Simulation summary

| Compound | Symmetry | System | expt. | Theory | Result |
|---|---|---|---|---|---|
| AgSbF2Br2 | P4mm | +1% biaxial strain in the (001) plane | - | PBE+D3(BJ) | unit-cell parameter a 3.916 angstrom; c 8.330 angstrom; D_calc 5.557 g cm⁻³; average nearest-neighbour interatomic distance 2.481 angstrom; minimum distance from Sb to its nearest neighbors 2.166 angstrom; longest Sb bond length in the first coordination shell 2.166 angstrom |
| tetragonal CaF2Na2O | P4/mmm | -0.5% uniaxial strain parallel to [001] | - | revPBE+D3(BJ) | E(ε) − E(0) 0.185 meV/atom; uniaxial tensile stress (negative in compression) -0.713 GPa |
| orthorhombic ordered AlP0.75As0.25 | Amm2 | under biaxial strain of -1.2% in the (001) plane | - | PW91 | atomic volume 21.2 Å3/atom |
| rhombohedral scandium gallium aluminum oxide (Sc3GaAl4O12) | R3 | - | - | GGA-PBEsol | formation enthalpy -3.14 eV atom⁻¹ |
| monoclinic hafnium zirconium vanadium nitride (Hf2Zr3VN6) | C2 | +3% uniaxial strain parallel to [010] | - | r²SCAN | unit-cell parameter a 5.478 angstrom; lattice parameter b 9.882 angstrom; c 5.453 angstrom; D_calc 9.142 g cm⁻³; average nearest-neighbour interatomic distance 2.226 angstrom; minimum distance from Hf to its nearest neighbors 2.208 angstrom |
| Na2Te | P63/mmc | - | - | PBE+D4 | elastic tensor component C33 28.44 GPa; elastic tensor component C44 11.75 GPa |
| ZrMoN2 | P-3m1 | - | - | GGA-PBEsol | formation enthalpy -1.01 eV atom⁻¹ |
| Ni4ZnO5 | Immm | - | - | GGA-PBE | longest Ni bond length in the first coordination shell 2.143 angstrom |
| monoclinic PbSe2Te2Zn3 | Cm | - | - | GGA-PBEsol | directionally averaged hole effective mass (harmonic mean) 0.568 m0 |
| monoclinic vanadium zirconium titanium silicide (VZr4Ti3Si8) | Pm | - | - | GGA-PBE | average V-site bond length (7 nearest neighbors) 2.648 angstrom |
| orthorhombic lead zirconium titanium oxide (Pb3ZrTi2O9) | Cmm2 | under 5 GPa | - | r²SCAN+rVV10 | atomic volume 12.8 Å3/atom |
| Be5ZnO6 | Cm | - | - | LDA | formation enthalpy -2.78 eV atom⁻¹ |
| tetragonal magnesium monoxide | P4/nmm | - | MgO (rock-salt, Fm-3m): band gap = 7.8 eV (approximate) | PBE+D3(BJ) | calculated band gap 1.83 eV |
| orthorhombic barium zirconium titanium selenide (Ba2ZrTiSe6) | Pmm2 | - | - | SevenNet-l3i5 (machine-learned potential) | atomic volume 28.3 Å3/atom |
| monoclinic tungsten titanium niobium oxide (WTiNb2O8) | Pm | -1% uniaxial strain parallel to [001] | - | WC | density of electronic states g(E) within roughly 0.4 eV on either side of the Fermi level 0.474 states/eV per atom |
| orthorhombic GeSi2 | Imm2 | under biaxial strain of +1.6% in the (001) plane | - | PW91 | atomic volume 21.9 Å3/atom |